Calculations on tetragonal SiGe7 (P-4m2, No. 115) with HSE12 yield an atomic volume of 22.4 Å^3/atom. Calculations on orthorhombic Zn2Zr3Hf5Mg2 (Imm2, No. 44) with vdW-DF2 yield a heat of formation of -0.06 eV per atom. Calculations on rhombohedral GaSc4N5 (R-3m, No. 166) with r²SCAN yield a min. optical phonon freq. at Γ (imag. as negative) of 98.82 cm^-1 and a basal-plane (⊥ c) lattice thermal conductivity at T = 300 K of 12.31 W m-1 K-1. With SOGGA11, we obtain for rhombohedral AlBN2 (R3m, No. 160) ((0001)-plane biaxial strain: +2%) an atomic volume of 8.3 Å^3/atom. With r²SCAN+D3(BJ), we obtain for monoclinic PtSnS3Se (Cm, No. 8) (uniaxially strained by +2% along [001]) a longest Sn bond length in the first coordination shell of 2.668 Å and a mean ε_trans of -0.718 %. With optB88-vdW, we obtain for orthorhombic Ir3Cu (Cmmm, No. 65) (remark: doubtful: it includes the strain energy of another functional's geometry) a heat of formation of 0.15 eV per atom. With HSE06, we obtain for trigonal Pd2LaBaSb2 (P-3m1, No. 164) a min. optical phonon freq. at Γ (imag. as negative) of 55.51 cm^-1. With GGA-PBEsol, we obtain for trigonal InCdRbBr6 (P312, No. 149) a conduction-band effective mass of 0.49 m_e. Calculations on cubic AuBa2As (Fm-3m, No. 225) with optB88-vdW yield a heat of formation of -1.11 eV per atom. Calculations on Na2ScO6Br (R-3) with GGA-PBEsol yield a B_0 of 129 GPa. Calculations on monoclinic Hf4S5Te3 (Pm, No. 6) (uniaxially strained by -0.8% along [100]) with r²SCAN+D3(BJ) yield a DOS near E_F (about ±0.4 eV) of 0.112 states/eV per atom, a strain-induced change in total energy of 0.577 meV per atom and a uniaxial stress σ (positive in tension) of -0.878 GPa. Calculations on triclinic Zn2SiSeS3 (P1, No. 1) with HSE06 yield a calculated E_g of 3.38 eV. Calculations on monoclinic Cd3BeSe2Te2 (C2, No. 5) with GGA-PBEsol yield a calculated E_g of 0.99 eV. With GGA-PBEsol, we obtain for rhombohedral Si4As7N (R3, No. 146) a DOS near E_F (about ±0.4 eV) of 0.206 states/eV per atom. With GGA-PBEsol, we obtain for tetragonal Sn4CuCo (P4/mmm, No. 123) a ρλ along the c-axis of 12.23 10⁻¹⁶ Ω m². With SOGGA, we obtain for tetragonal In5As4Sb (I-4m2, No. 119) a c44 of 31.61 GPa, a VRH Poisson's ratio of 0.306, a H_V (empirical estimate) of 3.653 GPa, a longitudinal wave speed c_L in a polycrystal of 3.906 km s⁻¹, a polycrystalline transverse sound velocity of 2.065 km s⁻¹ and a Debye temperature from elastic wave velocities of 223.3 K.